Formula	System	Theory	Remark	Total energy relative to the AbA BaB configuration [meV per unit cell]	Interlayer distance between facing atomic planes [Å]
bilayer of H-MoSeTe (Te-Mo-Se from the bottom) on H-MoSeTe (Se-Mo-Te from the bottom) in AbA CbC stacking	sites lettered from the bottom, anions in capitals	optB86b-vdW	not checked against measurements; sensitive to the choice of valence shells	48.89	3.745